When Mo₃CaBa₄O₁₂ (Immm, no. 71) is calculated with r²SCAN+U, the elastic stiffness C44 is 76.7 GPa, the elastic stiffness C55 is 80.8 GPa and the elastic stiffness C66 is 72.0 GPa.
When Co₂Fe₃VP₆O₂₄ (P1, no. 1) is calculated with r²SCAN+U, the elastic stiffness C24 is -8.5 GPa, the elastic stiffness C25 is 1.6 GPa, the elastic stiffness C26 is -19.4 GPa, the elastic stiffness C34 is -10.7 GPa, the elastic stiffness C35 is -18.9 GPa and the elastic stiffness C36 is -2.0 GPa.
We ran r²SCAN+rVV10 on Sn₃SeS₃ (Cmcm, no. 63) and found that its elastic stiffness C11 is 85.1 GPa, its elastic stiffness C12 is 13.8 GPa, its elastic stiffness C13 is 22.0 GPa, its elastic stiffness C22 is 94.6 GPa, its elastic stiffness C23 is 18.1 GPa and its elastic stiffness C33 is 121 GPa.
We ran r2SCAN on AlPd₃Mn₂ (P2/m, no. 10) and found that its elastic stiffness C11 is 269 GPa, its elastic stiffness C12 is 110 GPa, its elastic stiffness C13 is 74.8 GPa, its elastic stiffness C22 is 226 GPa, its elastic stiffness C23 is 105 GPa and its elastic stiffness C33 is 256 GPa.
When FeTe₆O₁₃ (P1̄, no. 2) is calculated with r²SCAN+U, the elastic stiffness C44 is 31.5 GPa, the elastic stiffness C55 is 31.0 GPa, the elastic stiffness C66 is 35.8 GPa, the elastic stiffness C14 is 13.7 GPa, the elastic stiffness C15 is -1.8 GPa and the elastic stiffness C16 is 4.4 GPa.
When CuFe₂As₂O₁₀H₂ (P1̄, no. 2) is calculated with r²SCAN+U, the elastic stiffness C24 is 7.5 GPa, the elastic stiffness C25 is -8.6 GPa, the elastic stiffness C26 is 9.7 GPa, the elastic stiffness C34 is 3.2 GPa, the elastic stiffness C35 is -13.5 GPa and the elastic stiffness C36 is 0.6 GPa.
We ran r2SCAN on Y2RhSi (Amm2) and found that its elastic stiffness C44 is 35.6 GPa, its elastic stiffness C55 is 34.9 GPa and its elastic stiffness C66 is 43.7 GPa.
When Ca2Ni2In (C2/c) is calculated with r2SCAN, the elastic stiffness C11 is 99.8 GPa, the elastic stiffness C12 is 36.6 GPa, the elastic stiffness C13 is 53.0 GPa, the elastic stiffness C22 is 87.5 GPa, the elastic stiffness C23 is 42.8 GPa and the elastic stiffness C33 is 105 GPa.
We ran r2SCAN on IrSiTe (P2₁/c, no. 14) and found that its elastic stiffness C44 is 89.3 GPa, its elastic stiffness C55 is 83.0 GPa, its elastic stiffness C66 is 109 GPa, its elastic stiffness C15 is 8.6 GPa, its elastic stiffness C25 is -19.0 GPa and its elastic stiffness C35 is -22.4 GPa.
We ran r2SCAN on Rh₄Y₃Ge₄ (Immm, no. 71) and found that its elastic stiffness C44 is 46.9 GPa, its elastic stiffness C55 is 69.4 GPa and its elastic stiffness C66 is 82.2 GPa.
When Cu₂YSi (Cmcm, no. 63) is calculated with r2SCAN, the elastic stiffness C11 is 185 GPa, the elastic stiffness C12 is 79.4 GPa, the elastic stiffness C13 is 102 GPa, the elastic stiffness C22 is 193 GPa, the elastic stiffness C23 is 35.6 GPa and the elastic stiffness C33 is 167 GPa.
We ran r²SCAN+U+rVV10 on C₂H₁₄Mn₂N₂O₁₀P₂ (P1, no. 1) and found that its elastic stiffness C11 is 88.1 GPa, its elastic stiffness C12 is 42.8 GPa, its elastic stiffness C13 is 41.0 GPa, its elastic stiffness C22 is 101 GPa, its elastic stiffness C23 is 42.9 GPa and its elastic stiffness C33 is 86.2 GPa.
When Au₃Er (Pmmn, no. 59) is calculated with r2SCAN, the elastic stiffness C44 is 47.7 GPa, the elastic stiffness C55 is 21.3 GPa and the elastic stiffness C66 is 30.5 GPa.
We ran r2SCAN on CrB-type YbSi and found that its elastic stiffness C44 is 41.9 GPa, its elastic stiffness C55 is 76.3 GPa and its elastic stiffness C66 is 42.8 GPa.
When CrCdF₆ (R3̄, no. 148) is calculated with r²SCAN+U, the elastic stiffness C15 is 9.9 GPa.
We ran r²SCAN+U on CoTeO₃ (cobalt tellurite) (Pnma, no. 62) and found that its elastic stiffness C44 is 76.0 GPa, its elastic stiffness C55 is 42.2 GPa and its elastic stiffness C66 is 63.4 GPa.
We ran r²SCAN+U on CeCr(PO4)2 (P-3) and found that its elastic stiffness C11 is 123 GPa, its elastic stiffness C12 is 3.4 GPa, its elastic stiffness C13 is 62.4 GPa, its elastic stiffness C33 is 193 GPa, its elastic stiffness C44 is 80.1 GPa and its elastic stiffness C14 is 21.4 GPa.
When RhIr5B4 (C2/m) is calculated with r2SCAN, the elastic stiffness C44 is 108 GPa, the elastic stiffness C55 is 100 GPa, the elastic stiffness C66 is 154 GPa, the elastic stiffness C15 is 79.5 GPa, the elastic stiffness C25 is 8.5 GPa and the elastic stiffness C35 is -76.0 GPa.
We ran r2SCAN on Co₆MnP₄ (P6̄m2, no. 187) and found that its elastic stiffness C11 is 380 GPa, its elastic stiffness C12 is 141 GPa, its elastic stiffness C13 is 147 GPa, its elastic stiffness C33 is 332 GPa and its elastic stiffness C44 is 91.5 GPa.
When CoTi₃Hf₃As₂ (P6̄2m, no. 189) is calculated with r2SCAN, the elastic stiffness C11 is 257 GPa, the elastic stiffness C12 is 93.8 GPa, the elastic stiffness C13 is 113 GPa, the elastic stiffness C33 is 212 GPa and the elastic stiffness C44 is 113 GPa.
We ran r²SCAN+rVV10 on C12H34Gd2N2O26P4 (P-1) and found that its elastic stiffness C45 is -1.9 GPa, its elastic stiffness C46 is -0.5 GPa and its elastic stiffness C56 is 3.9 GPa.
We ran r²SCAN+U on Mg2NbVO6 (R3) and found that its elastic stiffness C11 is 319 GPa, its elastic stiffness C12 is 137 GPa, its elastic stiffness C13 is 113 GPa, its elastic stiffness C33 is 296 GPa, its elastic stiffness C44 is 62.1 GPa and its elastic stiffness C14 is 8.8 GPa.
When C₂H₆MnO₆ (P2₁/c, no. 14) is calculated with r²SCAN+U+rVV10, the elastic stiffness C46 is -2.2 GPa.
We ran r2SCAN on BaTiF6 (R-3m) and found that its elastic stiffness C11 is 104 GPa, its elastic stiffness C12 is 43.8 GPa, its elastic stiffness C13 is 28.2 GPa, its elastic stiffness C33 is 120 GPa, its elastic stiffness C44 is 18.3 GPa and its elastic stiffness C14 is -1.8 GPa.